Computed values

When interstitial zinc in ZrW2O8 (P2_13) is calculated with the study of a defect (r2SCAN, against HSE06's band edges), the ΔHf of the defect at EF = E_VBM + Eg/2 in its most favorable growth limit is 0.26 eV and the ΔEf of the interstitial (EF at mid-gap, μ of the pure element) is -1.05 eV.
When Nb2B5 (C2/c) is calculated with r²SCAN, the magnetic moment is 0.0 Bohr magnetons per atom.
When the (0 0 1) facet of stannite Ag2CdGeSe4 is calculated with band alignment (HSE06, as a correction to r2SCAN+rVV10), the minimum band offset relative to GaAs (HSE06) is -0.71 eV, the hybrid-functional (HSE06) hole barrier ΔEv from GaAs for the most stable surface is 0.13 eV and the HSE06 conduction band offset relative to GaAs for the most stable surface is -0.71 eV.
When NdRhCl (P-3m1) (no spin) is calculated with rev-vdW-DF2, the average volume per atom is 26 A^3/atom.
We ran r²SCAN on trirutile LiNbWO6 and found that its magnetic moment is 0.0 Bohr magnetons per atom.
We ran r²SCAN on the (1 1 0) facet of Ti4TaIr3 (Im-3m) and found that its surface energy γ is 2.3 J/m2.
We ran r²SCAN on the (3 1 -1) facet of Zr2NiGa3 (Cm) (remark: on the ZrNi side of (31−1), with the saddle 0.33 eV below the gas) and found that its NH3 dissociation barrier starting from the gas-phase molecule at the r2SCAN level is 0.00 eV.
We ran r²SCAN on Mg4HgS5 (R3m) (remark: no self-trapped carrier was found) and found that its energy gain upon hole self-trapping is 0.00 eV.
When trigonal Na3InCl6 is calculated with HSE06, the average volume per atom is 26 A^3/atom.
We ran r2SCAN+rVV10 on AgInGeSe4 (I-4) and found that its K0 is 37 GPa.
When Cs2SrTa2O7 (I4/mmm) is calculated with HSE06, the computed band gap is 3.6 eV.
When Ruddlesden-Popper Ba2SnO4 (I4/mmm) is calculated with r2SCAN+rVV10, the (001) surface energy (lowest-energy termination) is 0.697 J/m2.